BaBiCuTe3 (space group No. 63) by PBEsol → cell volume per atom 30.7 Å^3/atom